Within r²SCAN, TaRu3 (space group #139) is found to have a permittivity at 633 nm (ε1) of -4.3 and a permittivity at 633 nm (ε2) of 32. Within r²SCAN, La2ZnGa3Al4 (space group #115) is found to have a permittivity at 633 nm (ε1) of -2.0 and a permittivity at 633 nm (ε2) of 28. Within r²SCAN, Ca2Pd2Ag (space group #15) is found to have a permittivity at 633 nm (ε1) of -4.3 and a permittivity at 633 nm (ε2) of 12. Within r²SCAN, PdPt6Zn5 (space group #71) is found to have a permittivity at 633 nm (ε1) of -4.4 and a permittivity at 633 nm (ε2) of 21. Within r²SCAN, Ni3Ir (space group #139) is found to have a permittivity at 633 nm (ε1) of -15 and a permittivity at 633 nm (ε2) of 30. Ti2IrPt5 (space group #55) was studied in r²SCAN, where its permittivity at 633 nm (ε1) equals 20 and its permittivity at 633 nm (ε2) equals 41. Zr2AlGe3 (space group Amm2) was studied in r²SCAN, where its permittivity at 633 nm (ε1) equals 11 and its permittivity at 633 nm (ε2) equals 21. Within r²SCAN, ZrCu4Zn8 (space group I4/mmm) is found to have a permittivity at 633 nm (ε1) of -10 and a permittivity at 633 nm (ε2) of 15. Within r²SCAN, Mg6PtAu5 (space group #71) is found to have a permittivity at 633 nm (ε1) of -29 and a permittivity at 633 nm (ε2) of 14. Within r²SCAN, C40 vanadium disilicide (space group #181) is found to have a permittivity at 633 nm (ε1) of 13 and a permittivity at 633 nm (ε2) of 23. ScGaGe (space group #63) was studied in r²SCAN, where its permittivity at 633 nm (ε1) equals -2.5 and its permittivity at 633 nm (ε2) equals 22. Within r2SCAN+rVV10, Y4SbSe3 (space group #65) is found to have a permittivity at 633 nm (ε1) of -0.24 and a permittivity at 633 nm (ε2) of 3.1. Within r²SCAN, Y3Pt9GaB2 (space group #164) is found to have a permittivity at 633 nm (ε1) of 2.9 and a permittivity at 633 nm (ε2) of 27. BaSrSn3 (space group #63) was studied in r²SCAN, where its permittivity at 633 nm (ε1) equals 2.0 and its permittivity at 633 nm (ε2) equals 12. Nb6RuAl (space group #200) was studied in r²SCAN, where its permittivity at 633 nm (ε1) equals -14 and its permittivity at 633 nm (ε2) equals 34. Within r²SCAN, BaMg2Ag2Sn2 (space group R-3m) is found to have a permittivity at 633 nm (ε1) of 9.3 and a permittivity at 633 nm (ε2) of 16. Within r²SCAN, La3Mg2Al7 (space group R-3m) is found to have a permittivity at 633 nm (ε1) of -2.8 and a permittivity at 633 nm (ε2) of 31. Within r²SCAN, SrIr2Zn3 (space group #191) is found to have a permittivity at 633 nm (ε1) of -7.5 and a permittivity at 633 nm (ε2) of 15. Within r²SCAN, Ti2SbS (space group #160) is found to have a permittivity at 633 nm (ε1) of 0.59 and a permittivity at 633 nm (ε2) of 22. W7Mo5 (space group #12) was studied in r²SCAN, where its permittivity at 633 nm (ε1) equals 5.1 and its permittivity at 633 nm (ε2) equals 30. Within r2SCAN+rVV10, SrCa2YSe4 (space group #10) is found to have a permittivity at 633 nm (ε1) of 2.7 and a permittivity at 633 nm (ε2) of 0.79. Within r²SCAN, hexagonal close-packed magnesium is found to have a permittivity at 633 nm (ε1) of -33 and a permittivity at 633 nm (ε2) of 8.2. Within r²SCAN, MnRu (space group #221) is found to have a permittivity at 633 nm (ε1) of 2.0 and a permittivity at 633 nm (ε2) of 25. Mg6CuAg (space group #139) was studied in r²SCAN, where its permittivity at 633 nm (ε1) equals -29 and its permittivity at 633 nm (ε2) equals 19.